## ScHf₂NbAu₂ (space group P4/mmm)
r²SCAN results
ρ: 12.58 g cm⁻³
atomisation energy per atom: 5.47 eV per atom
density of states at the Fermi level: 0.90 per eV per atom

## Ba₅Gd₂Te₄Se₄ (space group Cmmm)
r2SCAN+rVV10 results
ρ: 5.38 g cm⁻³
ΔE vs. competing phases: 134 meV per atom
atomisation energy per atom: 4.76 eV per atom

## Fe₂GeN₃ (space group Imm2)
r²SCAN results
ρ: 5.58 g cm⁻³
atomisation energy per atom: 4.71 eV per atom
density of states at the Fermi level: 0.187 per eV per atom

## Cs3CoNbO5 (space group P21/m)
r2SCAN+U results
ρ: 4.26 g cm⁻³
ΔE vs. competing phases: 79 meV per atom

## FeTiTe (space group F-43m)
r2SCAN+rVV10 results
ρ: 7.77 g cm⁻³
ΔE vs. competing phases: 130 meV per atom
atomisation energy per atom: 4.55 eV per atom

## half-Heusler DyPtSb
PBE results
ρ: 11.01 g cm⁻³
ΔE vs. competing phases: -164 meV per atom
density of states at the Fermi level: 0.00 per eV per atom

## Be₃SiB₂ (space group I4̄2d)
r²SCAN results
ρ: 2.48 g cm⁻³
atomisation energy per atom: 4.80 eV per atom

## CrOsO₄ (space group Cmmm)
r²SCAN results
ρ: 8.27 g cm⁻³
atomisation energy per atom: 5.50 eV per atom
density of states at the Fermi level: 0.34 per eV per atom

## BeB₂S₄ (space group I4̄)
r²SCAN results
ρ: 2.66 g cm⁻³
atomisation energy per atom: 4.67 eV per atom

## CuBe₃S₄ (space group R3m)
r2SCAN+rVV10 results
ρ: 3.03 g cm⁻³
atomisation energy per atom: 4.48 eV per atom
density of states at the Fermi level: 0.227 per eV per atom

## KAsSe₂ (space group Cc)
r²SCAN results
ρ: 3.49 g cm⁻³
ΔE vs. competing phases: 27 meV per atom
atomisation energy per atom: 2.89 eV per atom

## PbO₂ (plumbic oxide) (space group Pnma)
r²SCAN results
ρ: 9.00 g cm⁻³
ΔE vs. competing phases: 64 meV per atom
atomisation energy per atom: 3.73 eV per atom
measured: PbO2 (phase not stated): density = 9375 kg/m³ (tetragonal); PbO2 (rutile, P42/mnm): cohesive energy = 232.3 kcal/mol